Within HISS, Al substituting for the C atom at a dangling-bond site (three Si back bonds) near the interface between SiO2 and the polar faces of 4H-SiC (0.9 Å into the 4H-SiC from interface 2, the C face, (000-1), of 4H-SiC against SiO2) (remark: one site in one model; includes a wider rearrangement of the stack; its depth differs with its charge; the same calculation in HSE06 missed its lab check) is found to have a defect level (+4/+2) above E_V of 4H-SiC of 0.95 eV, a defect level (+2/+1) above E_V of 4H-SiC of 1.73 eV and a defect level (+1/0) above E_V of 4H-SiC of 1.67 eV.